transition-state theory on rev-vdW-DF2//r2SCAN+rVV10 (no better than guessing on published processes) gives the initial uptake of (2,4-dimethylpentadienyl)(ethylcyclopentadienyl)ruthenium after the inhibitor butanal (100 Pa; a layer with a one-molecule gap in each cell wherever it stays) on clean (0001) surface of ruthenium in comparison with amorphous SiO₂ bearing 4.1 OH per square nanometer (precursor at 10 Pa) (remark: this method missed its lab check on sticking probabilities; first steps on ideal surfaces, not a film's selectivity; one patch of a glass that a learned potential made; the limits are for a further step that takes 1 s or no time; the slab has a lower form; this approach missed its lab check on selectivity; uptake on Ru(0001) may be too high; uptake on SiO2 is rough) a minimum log10 ratio of the uptake rate on Ru(0001) to that on SiO₂ at 150 °C of -3.7 and an upper bound of log_10(r_Ru(0001)/r_SiO₂), r = uptake rate, at 150 °C of 5.7.